According to LAK on r2SCAN geometries, an O atom (bonded to 2 In and 1 Ga; 2.79 Å from the defect) at an O vacancy holding one H (charge +1; as H on metal; the missing O was bonded to 3 In and 1 Ga; nearest metals Ga at 1.9 Å, In at 2.2 Å, In at 2.4 Å, In at 2.6 Å and Zn at 3.3 Å) in a-InGaZnO4 at a low density of 5.53 g/cm³ (remark: such values missed their lab check; a learned potential made the glass; includes a lasting rearrangement of the glass; the sign means little, as η is near 1) has a C_Q (e²qQ/h) of ¹⁷O of -4.04 MHz.